Calculated properties

| compound | symmetry | case | theory | result |
|---|---|---|---|---|
| MnWO4 | P-1 | Cr substituting for Mn, 1 in 6 | r²SCAN | density of states N(E) averaged over approximately E<sub>F</sub> ± 0.4 eV 0.089 states/eV per atom; spin polarization near E<sub>F</sub> 16.38 %; net spin magnetization integrated over the cell 1.944 μB; maximum local spin moment 4.238 μB |
| BaLa<sub>3</sub> | - | (11-20) thin film, about 11 Å thick, with Sr for the outermost Ba | GGA-PBEsol | density of states N(E) averaged over approximately E<sub>F</sub> ± 0.2 eV 1.701 states/eV per atom |